First-principles data

G0W0@ωB97X-D3(BJ)//ωB97X-D3(BJ) predicts that gaseous CrO2(OiPr)2 (name: diisopropoxodioxochromium) (remark: not checked against measurements) has a binding energy of occupied level 7 counted down from the HOMO, degenerate levels counted once of 13.2 eV, a binding energy of occupied level 8 counted down from the HOMO, degenerate levels counted once of 13.4 eV, a binding energy of occupied level 9 counted down from the HOMO, degenerate levels counted once of 13.8 eV, a binding energy of occupied level 10 counted down from the HOMO, degenerate levels counted once of 14.0 eV, a binding energy of occupied level 11 counted down from the HOMO, degenerate levels counted once of 14.1 eV and a binding energy of occupied level 12 counted down from the HOMO, degenerate levels counted once of 14.5 eV.
DFT-r2SCAN predicts that S-substituted AlSb (F-43m, Sb-site dopant fraction 6.25%, dopant concentration 1.1×10²¹ cm⁻³) (neutral dopants in a periodic supercell, lattice constants fixed at the undoped r2SCAN+rVV10 values, without SOC) (remark: not checked against measurements; its carriers are neither clearly free nor bound) has a VBM shift upon doping, with host-core alignment of -0.098 eV, a fraction of spectral weight preserved at the valence band edge of 90 % and a S contribution to the valence band maximum of 1.2 %.
DFT-r2SCAN predicts that a substitutional chlorine impurity (Cl_O) in an amorphous oxide of Ga and Zn in the atomic ratio 1:1 (O site, originally CN = 3 with r(O–Ga) = 1.86, 1.87 Å and r(O–Zn) = 1.93 Å) (remark: a learned potential made the glass; not checked against measurements; one site in one model) has a Fermi level, counted upwards from the conduction band minimum, at which the ion takes two electrons and parts into a neutral O vacancy and a distant ion (charge +1) of -0.13 eV.
LAK on r2SCAN geometries predicts that an O atom (bonded to 4 Zn at 1.91 to 2.05 Å) (the higher in coupling of 2 such) in amorphous ternary oxide containing gallium and zinc in a mole ratio of 1 to 5 (sample 6, generated by quenching, no defect introduced) (remark: such values missed their lab check; a learned potential made the glass) has a nuclear quadrupole coupling constant C_Q of ¹⁷O of 3.02 MHz.
r2SCAN with semicore states gives a Ga atom (bonded to 5 O at 1.84 to 2.09 Å) in amorphous ternary oxide containing indium and gallium in a mole ratio of 2 to 1 (sample 4, generated by quenching, no defect introduced) (remark: such values missed their lab check; a learned potential made the glass) a C_Q(⁷¹Ga) of 24.9 MHz.
DFT-r2SCAN predicts that the B–O complex (B_Ge–O_i) in zinc blende Si0.5Ge0.5 (an ordered alloy, charge -1, Cs symmetry, local vibrational mode: the 4th highest of 11) has a harmonic vibrational frequency of 588 cm^-1, a harmonic local-mode frequency with boron-10 substituted for the defect's boron-11 atom of 611 cm^-1 and a harmonic wavenumber for ²⁸Si → ³⁰Si substitution at a site 2.11 Å from the B atom of the defect of 586 cm^-1.
DFT-r2SCAN predicts that an O vacancy holding one H (charge 0; as H on metal; the missing O was bonded to 1 In, 2 Ga and 1 Zn; nearest metals Ga at 1.8 Å, Zn at 2.1 Å, In at 2.3 Å, Ga at 2.4 Å and In at 3.3 Å) in amorphous InGaZnO4 (a-InGaZnO4) (remark: not checked against measurements; a learned potential made the glass; it may ionize in a larger cell; this form is never the stable one in HSE06) has an rms EPR linewidth ΔB_rms (whole pattern, In, Ga and H hyperfine structure) of 333.4 mT, an rms EPR linewidth ΔB_rms (whole pattern, In, Ga and H hyperfine structure, top-contributing nucleus left out) of 22.5 mT and a spin participation number divided by the number of atoms in the cell (N ≈ 170) of 0.061.
HSE06 ΔSCF on r2SCAN geometries gives an O atom (neighbours Ga at 1.88 Å (which has 4 O), Zn at 2.14 Å (4 O), In at 2.14 Å (5 O), In at 2.18 Å (6 O); 2.6 Å from the defect) at an O vacancy (charge 0; the missing O was bonded to 2 In and 2 Zn; nearest metals Zn at 1.4 Å, Zn at 1.5 Å, In at 2.4 Å, In at 2.6 Å and Zn at 3.6 Å) in a-InGaZnO (In:Ga:Zn = 3:1:1) (remark: not checked against measurements; a learned potential made the glass) a ΔEB(O 1s) with respect to the pristine-film O average of 0.47 eV.
RPBE//r2SCAN+rVV10 predicts that the reaction Sr(NMe2)* + F* → Sr vacancy + SrF(NMe2)(g) at a top Sr atom (originally bonded to 7 F) on SrF2(111) (1.29 nm² cell) (remark: not checked against measurements) has an energy required for desorption of the etch product of 4.10 eV.
PBEsol on rescaled r2SCAN geometries predicts that ditungsten nitride (W2N) (I4_1/amd) (remark: not checked against measurements) has an area-normalized bulk ballistic conductance G_bal/A along [010] at room temperature of 0.917 ×10¹⁵ S/m².
transition-state theory with Eckart tunneling on ωB97M-V//ωB97X-D3(BJ) gives the vapour-phase abstraction Al(CH3CH(CH3)O)(CH3)2 + H → Al(CH3CH(CH2)O)(CH3)2 + H2 a high-pressure-limit log₁₀(reaction efficiency per collision) at 100 °C of -8.2, a high-pressure-limit log₁₀(reaction efficiency per collision) at 200 °C of -7.2, a high-pressure-limit log₁₀(reaction efficiency per collision) at 300 °C of -6.5 and a high-pressure-limit log₁₀(reaction efficiency per collision) at 400 °C of -5.9.
DFT-r2SCAN gives polar Pca2₁ ZrO2 with cation-site fractions of 6.25% Sc and 3.12% W (zero stress, single Zr29Sc2WO64 SQS, homogeneous polarization switching via the tetragonal phase) (remark: the same calculation in r2SCAN+rVV10 missed its lab check; real films switch at far lower fields) an intrinsic coercive field from the maximum slope of the switching path, forward of 9.8 MV/cm and a homogeneous-switching coercive field from the path's steepest slope, backward of 7.3 MV/cm.
PBE0-D3(BJ) on r2SCAN+rVV10 geometries predicts that the reaction W-O + H2S → W-SH + H-O of one molecule with one W-O bond in non-crystalline WO3 (single typical site: bond length 1.81 Å, W under attack with 4 O neighbors, departing O with 2 W neighbors and a bond angle of 124°) (remark: not checked against measurements; a learned potential made the glass; its cells are open ones, with large voids; the search is unsure in glasses with a metal) has an E(pre-reaction complex) − E(empty glass) − E(free molecule) of -0.54 eV.
optB88-vdW//rev-vdW-DF2 predicts that the reaction (CH3)2NNH2* → CH3N(CH2)NH2* + H* on Ir(111) precovered with 7.8 NH per nm² (1.03 nm² cell) (remark: the same calculation in rev-vdW-DF2 missed its lab check on clean surfaces' barriers; the layer has a lower arrangement that the search missed) has an Ea from the adsorbed reactant of 1.54 eV and an energy of the activated complex relative to the reactant in the gas phase of 0.68 eV.
LC-ωPBE-D3(BJ)/SMD//B3LYP-D4 predicts that the cleavage of the Ti–O bond of the titanium silicate cluster model TiF3-OSi(OH)3 by OH⁻ in water (hydrolysis reaction, 3 additional explicit waters, etchant concentration 1 mol/L) (remark: this method missed its lab check; the change with temperature is unreliable; the metal has fewer neighbors than in many solids, so may react far more easily than its film; the metal may hold too few waters; ωB97M-V's barriers on metals are below measured ones; forms with a further bridge, which can be much lower, were left out) has a decadic logarithm of the Eyring–Polanyi rate per bond in s⁻¹ at 80 °C with etchant at 1 mol dm⁻³ of 9.9.
TASK predicts that V_O near the amorphous-Al2O3/SnO(001) interface (a-Al2O3 side, 2.6 Å from interface 2, site with 3 Al nearest neighbors) (remark: one site in one model; a lower structure may be missing; the same calculation in HSE06 missed its lab check) has a defect effective U parameter centered on charge state +1 of -0.51 eV.
DD-r2SCAN gives a Bi atom occupying an Al lattice site in rhombohedral LaAlO3 (R-3c, No. 167) (net spin 1 μB at charge +1 and 0 μB at charge 0) (remark: one charge is never the lowest (negative U); such values missed their lab check) a reorganization energy in charge state +1, from the optimized geometry of charge state 0 of 1.29 eV, a Huang–Rhys factor on the q = +1 potential energy surface, starting from the q = 0 structure of 49, an effective phonon frequency ħΩ for charge state +1 in the +1/0 configuration coordinate diagram of 21 meV, a reorganization energy in charge state 0, from the optimized geometry of charge state +1 of 1.26 eV, a Huang–Rhys factor on the q = 0 potential energy surface, starting from the q = +1 structure of 39 and an effective phonon frequency ħΩ for charge state 0 in the +1/0 configuration coordinate diagram of 27 meV.
RPBE on r2SCAN geometries predicts that the recoil ejection of GeCl2 from the surface of pristine Ge(100) in the p(2×2) buckled-dimer reconstruction after an uptake of 12.5 Cl atoms nm⁻² (1.28 nm² cell, 0 K, initial velocity along the outward normal given to the whole GeCl2 unit, which is anchored by 2 Ge-Ge bonds and whose Ge sits 1.46 Å below the top atom) (remark: the same calculation in r2SCAN missed its lab check on differences between elements' cohesive energies) has a frozen-fragment dissociation energy for loss of neutral GeCl2 of 1.30 eV.
DFT-r2SCAN predicts that He bound to the N vacancy in TiAlN2 (I4_1/amd) (He adjacent to 2 Ti, 1 Al, 3 N) has a QTAIM atomic charge q(He) of -0.15 e and a QTAIM atomic basin volume of He of 4.0 Å³.
rev-vdW-DF2 predicts that the reaction Al(dmap)I2* → AlI2* + dmap* on Al-terminated Ni2Al3(10-11) (dmap: 1-dimethylamino-2-propoxide) (remark: the barrier may be far too high, as the path may not begin at the reactant's lowest pose; DFT didn't follow the whole path; further bonds break past the saddle) has a TS Al···N distance (bond cleavage) of 3.22 Å, a magnitude of the imaginary frequency at the transition state in the rigid-slab approximation of 75 cm^-1, a net adsorbate charge at the transition state from Bader analysis of -1.76 e and a ZPE difference between transition state and initial state of -0.05 eV.
RPBE on r2SCAN geometries gives Ti migration by the vacancy mechanism in Ta2AlC (P63/mmc) (starting from Ti on Al's site and a vacancy of Al, whose lowest pair has Ti moved to Ta's site) (remark: the same calculation in r2SCAN missed its lab check; diffusion in real samples may be far faster) an equilibrium-vacancy diffusion activation energy with μ_Al set to bulk Al of 3.86 eV.
HSE06 at r2SCAN's lattice predicts that P at the O position (P_O) in β-gallium oxide (charge +1, at a 3-fold site of O, Cs symmetry, atom: the defect's P, with 1 O and 3 Ga as neighbours) has an Einstein frequency along the stiffest axis (all other atoms fixed) of 484 cm^-1.
PBEsol ΔSCF on r2SCAN+rVV10 geometries gives a surface Al atom (bonded to 4 O, and to O of the adsorbate; 0.7 Å below the adsorbate-free surface's top heavy atom) beside intact adsorbed acetic acid on (1-102) face of alpha-phase Al2O3, hydroxylated to 4.1 terminally bound and 4.1 bridge-bonded OH per nm² (coverage 0.82 × 10¹⁴ cm⁻²) (remark: a bond of the surface opens) a binding energy offset of the aluminum 2p3/2 photoemission peak from the substrate's own peak of 0.77 eV.
binary-encounter-Bethe (BEB) theory on G0W0 levels//ωB97X-D3(BJ) predicts that gaseous SeO2Cl2 (name: dichlorodioxoselenium) (remark: not checked against measurements) has a 200 eV total electron ionisation (EI) cross-section of 9.84 Å², a 500 eV total electron ionisation (EI) cross-section of 5.88 Å² and a 1000 eV total electron ionisation (EI) cross-section of 3.58 Å².